When a C atom (bonded to 3 H and C) of intact adsorbed EtOH on amorphous HfO2 with 6.7 F per nm² (coverage 0.84 per nm²) is calculated with PBEsol ΔSCF on r2SCAN+rVV10 geometries (remark: its lab check passed, but had no case like this; one small patch, and a learned potential made the glass; the surface is metastable, as it has a lower form; a bond of the surface opens), the core-level C 1s binding energy (from the vacuum level of the adsorbate-free surface, calibrated to one measured line) is 290.81 eV.